Compound  Space group  Method  Cell volume per atom [Å³ per atom]
cesium calcium iridium hydride CsCaIrH6  No. 216  rev-vdW-DF2  14.5